compound & space group & case & theory & remark & result \\
\hline
α-Al2O3(0001) surface without adsorbates & - & band of the Mo-O stretch of O bonded to two Al and Mo (mixed with the Al-O stretch of O bonded to two Al and Mo; one mode per cell) at the reacting site after the step MoCl5 → MoCl4* + Cl*, lateral cell size 1.4 nm² & rev-vdW-DF2 & not checked against measurements; the product may have lower forms & out-of-plane IR intensity per cell 83 km/mol \\
wurtzite-structure GaN containing 16.7 at.% zinc and 16.7 at.% silicon relative to total cations & - & (0001)-oriented film at +2% biaxial strain, single Ga32Zn8Si8N48 special quasirandom structure, lowest unconstrained polarization-switching path found for 48 formula units & DFT-r2SCAN & not checked against measurements & energy barrier for polarization reversal 94.2 meV per formula unit \\
Ge & - & substitutional osmium atom, charge-state-specific ground-state geometry & HSEsol & - & one third of the trace of the isotropic elastic dipole tensor, Tr(P)/3, in the 0 charge state (positive if the defect expands the lattice) -1.7 eV \\
outdiffusion of atomic nitrogen at the silicon/titanium-terminated TiSi(210) surface & - & axes b < c < a, the most weakly bound atom of an adsorbed layer of 5.1 N atoms/nm² (5 per cell), with the others left on the surface, from its most stable site up to 2.15 Å deep to that on the surface & BEEF-vdW on rescaled rev-vdW-DF2 geometries & not checked against measurements & overall classical barrier height (ZPE excluded) 0.76 eV \\
an N dangling bond (backed by two Si and one Ga) with added F near the interface of Si3N4 on the polar faces of Al0.25Ga0.75N & - & 1.3 Å into the amorphous Si3N4 from interface 1, the metal face, (0001), of Al0.25Ga0.75N against Si3N4 & DFT-r2SCAN & one site in one model; a lower structure may be missing; the passivant doesn't stay bonded at the defect; the defect moves or rebonds away from this site; the same calculation in HSE06 missed its lab check & trap energy ET − EV for the -1/-2 transition, with respect to the Al0.25Ga0.75N valence band 1.16 eV \\
monoclinic Ga2O3 & - & substitutional rhenium impurity at the gallium site, 6-fold O-coordinated Ga site, mean distance 2.00 Å, total magnetic moment 0 μB for q = +4 and 1 μB for q = +3, metastable configuration for q = +4 & DD-r²SCAN & such values missed their lab check & reorganization energy in charge state +4, from the optimized geometry of charge state +3 1.12 eV; Huang-Rhys parameter for charge state +4, from the relaxed geometry of charge state +3 34; energy of the effective phonon mode at charge +4, 1D configuration coordinate for the +4/+3 transition 28 meV; reorganization energy in charge state +3, from the optimized geometry of charge state +4 1.28 eV; Huang-Rhys parameter for charge state +3, from the relaxed geometry of charge state +4 35; energy of the effective phonon mode at charge +3, 1D configuration coordinate for the +4/+3 transition 31 meV \\
reconstructed bare β-Si3N4(0001) & - & one impact of a neutral 50 eV Ar atom, tilted 55° from normal incidence, impact parameter 0.82 Å relative to N 0.5 Å under the top and 1.53 Å relative to Si 1.9 Å under the top, 0 K & r²SCAN+rVV10 on r²SCAN geometries & not checked against measurements; one trajectory, not a mean & net energy change of the relaxed slab plus any departed species at rest, relative to the pristine slab and the free projectile 5.75 eV \\
monoclinic HfO2 & #14 & substitutional scandium impurity at the hafnium site adjacent to a copper interstitial defect, charge +1, spin 1/2, about C1 symmetry, nucleus: Hf with 7 O at 2.05 to 2.22 Å and 1 Cu at 2.59 Å, 2.59 Å from the atom with the most spin & DFT-HSE06 & hardly checked against measurements for such a metal; the isotropic part lacks core polarization & ¹⁷⁷Hf isotropic hyperfine parameter a_iso -5.09 MHz; ¹⁷⁷Hf anisotropic hyperfine parameter b (A∥ = a + 2b) -0.28 MHz \\